First-principles data

Crystal; Symmetry; Theory; DOS at the Fermi level [per eV per atom]
Ba₃Cu₂In₉; #71; r²SCAN; 0.39
Cu₆InZn; #25; r²SCAN; 0.28